Computed values

With r2SCAN+rVV10, we obtain for a single Ni adatom on 1.5% biaxially tensile-strained Ir(111) (remark: functionals disagree on its spin) a nearest-neighbor Ir distance at the lowest-energy site of 2.41 Å, an elevation above the unadsorbed surface's outermost atom at the energetically lowest site of 1.76 Å, a Bader charge at the most stable site of 0.34 e, an adatom local spin magnetic moment, magnitude, by Hirshfeld analysis at the energetically most favourable site of 1.04 Bohr magnetons and an energy cost of moving from the fcc to the hcp hollow of -0.064 eV.